Calculated properties

bare TiN(100) versus amorphous SiO2 with 4.1 OH per nm², initial uptake of MoOCl4 after the inhibitor pyridine (100 Pa; a layer with a one-molecule gap in each cell wherever it stays), precursor at 10 Pa
functional: transition-state theory on optB88-vdW//r2SCAN+rVV10 (no better than guessing on published processes)
remark: r2SCAN+rVV10 missed its lab check on sticking probabilities; first steps on ideal surfaces, not a film's selectivity; one patch of a glass that a learned potential made; the slab has a lower form; this approach missed its lab check on selectivity; uptake on TiN(100) may be too high
log10 of the uptake rate on TiN(100) over that on SiO2 (250 °C): 1.1
log10 of the uptake rate on TiN(100) over that on SiO2 (400 °C): 1.9